At the HSE06 on r²SCAN geometries level, an O atom (neighbours Ga at 1.91 Å (which has 4 O), Ga at 1.92 Å (5 O), Ga at 2.02 Å (5 O), Zn at 2.04 Å (3 O); 2.34 Å from the defect) at an O vacancy holding two H (charge 0; as two H on metals; the missing O was bonded to 1 In, 1 Ga and 2 Zn; nearest metals Zn at 1.9 Å, Zn at 2.0 Å, In at 2.2 Å, Ga at 2.3 Å and Ga at 3.6 Å) in amorphous In-Ga-Zn oxide (In:Ga:Zn = 1:4:1) (remark: such values missed their lab check; a learned potential made the glass; includes a lasting rearrangement of the glass) shows a quadrupole coupling C_Q of ¹⁷O of 1.20 MHz and a field-gradient asymmetry η of 0.40.
At the LAK on r²SCAN geometries level, an O atom (bonded to 1 Ga and 3 Zn; 3.50 Å from the defect) at interstitial H (charge +1; as a hydroxyl; nearest metals Ga at 2.4 Å, Zn at 2.6 Å, Ga at 2.7 Å, Zn at 2.9 Å and Ga at 3.1 Å) in amorphous gallium-zinc oxide (1:1 Ga:Zn) (remark: such values missed their lab check; a learned potential made the glass; the sign means little, as η is near 1) shows a quadrupole coupling C_Q of ¹⁷O of 2.66 MHz.